Formula & System & Theory & Remark & Harmonic O-H stretch wavenumber [cm-1] & O-H bond length [Å] & Bader charge of H [e] \\
\hline
H_i in a-In-Sn-O (In:Sn = 9:1) & q = -1, H attached to an O that binds In at 2.16 Å, 2.24 Å and 2.36 Å, with the second-nearest O 1.96 Å from H & r²SCAN & a learned potential made the glass; this method's wavenumbers just missed their lab check & 3458 & 0.979 & 0.60 \\